Computed values

AlCo3Y2 in R-3m was studied in PBEsol, where its average volume per atom equals 15.4 Å3/atom.
Within r2SCAN+rVV10, Ni3Sc2Y in P4/mmm (with the lattice vectors of YSc2Pd3) is found to have a N(E) within ~0.2 eV of E_F of 0.726 states/eV per atom.
Ba2GeTe5 in Cm was studied in r²SCAN, where its average volume per atom equals 38.9 Å3/atom.
ordered Mg0.4Cd0.2Zn0.4S in I-4m2 was studied in PBEsol, where its electron band mass equals 0.20 m0.
Within LDA, AlMn in Pm-3m ((111)-plane biaxial strain: +1%) is found to have a N(E) within ~0.2 eV of E_F of 1.094 states/eV per atom, an avg. Fermi velocity v_F of 2.628 10⁵ m/s, a degree of spin polarisation around E_F of -82.63 %, a highest spin magnetic moment among all atomic sites of 1.774 μ_B, a ΔE vs. the undeformed cell of 2.852 meV/atom and a mean in-plane stress σ_∥ (positive = tensile) of 3.737 GPa. As measured, unstrained AlMn (τ, P4/mmm) has an ordered moment of 1.94 μB (for Mn).
Within LDA, SnTe2 in P-3m1 is found to have an average volume per atom of 29.3 Å3/atom.
Al3Bi2SbO6 in C2/m was studied in HSE06, where its N(E) within ~0.4 eV of E_F equals 0.115 states/eV per atom, its highest zone-center phonon frequency of the computed cell equals 626.8 cm⁻¹ and its E_mix (ref. AlBiO2 and AlSbO2, both C2/m) equals -0.397 meV/atom.
Zn3CaSe3Te in R3m was studied in HSE06, where its calculated E_g (direct) equals 1.637 eV and its harmonic mean of the directional hole effective masses equals 0.325 m0.
Within r²SCAN, BeCd3S2Se2 in R3m (+1% biaxial strain in the (10-10) plane) (remark: doubtful) is found to have a static dielectric constant ε_0 of 9.9.
Within HSE06+D3(BJ), HfOI2 in Cm is found to have an average volume per atom of 22.7 Å3/atom.
Al4AgZnAu4Sr2 in C2/m was studied in HSE06, where its N(E) within ~0.4 eV of E_F equals 0.278 states/eV per atom.
Within PBEsol, cubic perovskite MgCsCl3 is found to have a ν_VRH of 0.245, a speed of sound (longitudinal, polycrystalline) of 4.338 km/s, a v_t (polycrystal) of 2.522 km/s and a Θ_D (elastic) of 283.3 K.
Cd2CaCs2S4 in C2/m (with the lattice vectors of Cs2CaCd2Se4) was studied in r²SCAN, where its mean nearest-neighbour distance equals 2.849 Å and its mean radius of the first coordination shell around the sulfur site equals 2.607 Å.
TiS in P6_3/mmc (shear strain of +3% between the [11-20] and [1-100] directions) was studied in r²SCAN (remark: without LO-TO splitting), where its ω_max(Γ) equals 346 cm⁻¹.
PtSe in R3m ((0001)-plane biaxial strain: +3%) was studied in r2SCAN+SOC, where its average volume per atom equals 19.8 Å3/atom.
Within LDA, ordered Mg0.5Zn0.5Se0.5S0.5 in P1 ((001)-plane biaxial strain: +2.4%) is found to have a calculated VBM–CBM gap of 1.59 eV.